Computed values

RaAgTeF in P4/nmm | r2SCAN+rVV10 | mean Bader charge (Ag) 0.12 e | mean Bader charge (Ra) 1.60 e | mean Bader charge (Te) -0.84 e | mean Bader charge (F) -0.88 e
SrCa2RhO5 in Immm | r²SCAN | largest spin moment within a sphere 0.40 μB